CoCu3 (I4/mmm) was studied in PBEsol, where its net moment equals 0.34 μB/atom.
Within r2SCAN, NbWV2O8 (Cmm2) (NM calculation) is found to have a density of states within about 0.4 eV of the Fermi level of 0.510 states/eV per atom.
Within SevenNet-l3i5 (machine-learned potential), RuCo2 (P-3m1) is found to have a volume of 12.1 Å³/atom.
MgHgS2 (R3m) (-2.4% uniaxial strain along [11-20]) was studied in HSE06@PBE, where its calculated band gap equals 1.72 eV.